DFT results

Na3TeF (space group #221) by HSE06 hybrid DFT => calculated E_gap 3.3 eV
SbTeS (space group C2/m) by r²SCAN+rVV10 => calculated E_gap 0.5 eV
Na3AlAs2 (space group #72) by DD-RSH-CAM with spin-orbit coupling => calculated E_gap 2.0 eV
SrZnB2O5 (space group C2) by r2SCAN meta-GGA => calculated E_gap 4.3 eV
Ti3NbO8 (space group P2/m) by r2SCAN meta-GGA => calculated E_gap 0.0 eV
Ag2HgSiTe2Se2 (space group #42), no spin by r²SCANh => calculated E_gap 0.7 eV
Li2SnS3 (space group #9) by HSE06 hybrid DFT => calculated E_gap 2.9 eV [observed: Li2SnS3 (monoclinic, C2/c): band gap = 2.38 eV]
Pr3Pd2Ge3 (space group #63) by r2SCAN meta-GGA (remark: 4f levels left out) => calculated E_gap 0.0 eV
NaGaTe2 (space group #140) by DD-RSH-CAM with spin-orbit coupling => calculated E_gap 1.1 eV
Cd3SiO5 (space group #129) by HSE06 hybrid DFT => calculated E_gap 2.5 eV
Lu2ZrO5 (space group Cmcm) by G0W0 with spin-orbit coupling => calculated E_gap 6.1 eV
GeSiO3 (space group #148) by HSE06+D3 => calculated E_gap 3.6 eV